Simulation summary

compound	symmetry	case	functional	quadrupole coupling eQVzz/h of ²⁷Al [MHz]	net spin on the atom (in its Voronoi cell) [electrons]
aluminum nitride (AlN)	-	Zn_{Al}–H_{i} center, charge +1, spin 1/2, about Cs symmetry, nucleus: Al with 4 N at 1.86 to 1.94 Å, 1.94 Å from the atom with the most spin	r2SCAN on HSE06 geometries	6.93	0.000
alpha-Al2O3	R-3c	Cd on Al's site, charge +1, spin 1, about C3 symmetry, nucleus: Al with 6 O at 1.84 to 2.01 Å, 2.01 Å from the atom with the most spin	PBEsol on HSE06 geometries	4.43	-0.004